Task: estimate the r²SCAN result for the Y-Cd compound YCd3 (Cmcm).
Answer: calculated VBM–CBM gap 0.00 eV